DFT results

ωB97X-D3(BJ) run on gaseous HfCl3(NH2), name: amidotrichlorohafnium finished: zero-point energy = 0.762 eV, lowest vibrational frequency in the harmonic approximation = 47 cm-1, ω_max (harmonic) = 3659 cm-1
ωB97M-V//ωB97X-D3(BJ) run on reaction CHCl₂I(g) → CCl₂I(g) + H(g) (remark: not checked against measurements) finished: bond dissociation energy at 0 K = 3.91 eV
r²SCAN+rVV10 run on P42/nmc Y:ZrO₂ (6.25% Y on the cation sublattice, 1.56% compensating V_O on the O sublattice, dopants filling adjacent (010) cation planes in sequence, indexed in the polar-phase cell), fully relaxed Zr₃₀Y₂O₆₃ supercell (remark: not checked against measurements) finished: bulk modulus (Voigt–Reuss–Hill average) = 193 GPa, isotropic aggregate shear modulus, (G_V + G_R)/2 = 70 GPa
rev-vdW-DF2 with HSE06 band edges run on alpha-molybdenum trioxide in Pnma, Kᵢ, chemical potentials referenced to the elemental phases (remark: a lower state may be missing; not converged with the cell's size; not checked against measurements) finished: formation energy for E_F in the middle of the band gap = -1.06 eV, lowest-formation-energy charge state at midgap = 1 e
r²SCAN+rVV10 + spin-orbit coupling run on Sn-substitutional Ge in freestanding ML 1T-SnSe₂ (remark: one charge is never the lowest in HSE06 (negative U); such values missed their lab check) finished: (2+/+) level relative to the valence band maximum = 0.13 eV, (2+/+) level's depth below the conduction band minimum = 0.95 eV, charge-state transition energy E(+2/+1) on the absolute vacuum scale = -6.17 eV
HSE06 on r²SCAN geometries run on low-density a-InGaZnO₄ (ρ = 5.53 g/cm³), In atom (bonded to 6 O at 2.10 to 2.30 Å), quenched, defect-free, sample ID 4 (remark: such values missed their lab check, which had only other elements; a learned potential made the glass) finished: ¹¹⁵In quadrupolar coupling constant C_Q = 214 MHz
ωB97M-V/SMD//B3LYP-D4 run on breaking of the silicon–oxygen bond of Si(OH)₃-OSiH₃, a cluster mimicking SiO₂, by the F⁻ anion with the NH₄⁺ cation in water, 3 more waters included explicitly, 1 mol dm⁻³ etchant with its components already associated, proceeds associatively (remark: this method missed its lab check; the change with temperature is unreliable) finished: effective activation Gibbs energy at 80 °C (maximum rise above the lowest preceding minimum, reactants included) = 71.3 kJ/mol, decadic logarithm of the Eyring–Polanyi rate per bond in s⁻¹ at 80 °C with the pre-formed etchant complex at 1 mol dm⁻³ = 2.3
HSE06 run on hexagonal cadmium sulfide, C_Cd, chemical potentials referenced to the elemental phases (remark: not checked against measurements) finished: formation energy for E_F in the middle of the band gap = 5.50 eV, lowest-formation-energy charge state at midgap = 1 e, formation energy at the VBM for charge state +2 = 3.32 eV, formation energy at the VBM for charge state +1 = 4.39 eV, formation energy at the VBM for charge state 0 = 6.61 eV